Simulation summary

Within r2SCAN+rVV10, a shorted capacitor of polar (Pca21) Hf0.5Zr0.5O2 (001) between Si-ended CoSi2(001) electrodes (8 cation planes thick, ordered alloy, fluorite-type CoSi2 strained to fit the film, abrupt single-domain model, polarization counted from cubic fluorite, with 1/2 O added and 1/2 H added for each outermost cation at its top interface, at the bottom electrode) (remark: this method missed its lab check; the electrode is strained by up to 5.1%; an electrode reconstructed; includes any change in the interface's bonding) is found to have an effective screening length of -0.020 Å.